Task: estimate the HSE06 result for NaCl-type CsF.
Answer: calculated least direct gap 7.53 eV, density 4.51 g/cm³ and energy above competing phases -344 meV/atom
Measurements on it find a density of 4.64 g/cm³ (single crystal).

Task: estimate the r2SCAN result for PbRbSm [Pnma, #62] (remark: 4f levels left out).
Answer: calculated least direct gap 0.96 eV

Q: What does r2SCAN0 give for F6NaRb2Tl [Fm-3m, #225]?
A: The calculated least direct gap is 7.04 eV, the density is 5.09 g/cm³ and the energy above competing phases is -29 meV/atom.

Q: What does PBE0 give for F6HfMg [P4/mmm, #123]?
A: The calculated least direct gap is 8.27 eV, the density is 4.06 g/cm³ and the energy above competing phases is 87 meV/atom.

Q: What does HSE06 give for AgBiS2 [R-3m]?
A: The calculated least direct gap is 1.84 eV.

Task: estimate the HSE06 result for HBr2 [P21/c].
Answer: calculated least direct gap 3.18 eV

Task: estimate the HSE06 result for Cl4K2Pt [P4/mmm, #123].
Answer: calculated least direct gap 3.42 eV

Q: What does HSE06 give for Pb4SnTe5 [I4/mmm, #139]?
A: The calculated least direct gap is 0.84 eV.
In the lab, Pb0.8Sn0.2Te (alloy, Fm-3m) shows a band gap of 0.21 eV (300 K, p-type, near-surface region, from extrapolation of capacitance curve, electrolyte capacitance-voltage).